Computed values

DD-r2SCANH with spin-orbit coupling gives BaSr₃Zr₄O₁₂ (P4/mmm) a calculated bandgap energy of 5.78 eV.

HSE06 predicts that LuBiO₃ (R3c) has a calculated bandgap energy of 4.25 eV.